{"formula": "AlInP2", "sg": "Aem2", "case": "Cd-on-In substitution (Cd_In) (site 1 of 2), 1 out of 8", "xc": "HSE", "remark": "doubtful: it includes the strain energy of another functional's geometry", "substitution energy [eV]": 1.48}